Simulation summary

r²SCAN predicts that LiScP2O7 (P2_1) (at 600 K) has a frequency at 50% cumulative lattice thermal conductivity of 57 cm⁻¹ and a frequency at 90% cumulative lattice thermal conductivity of 260 cm⁻¹.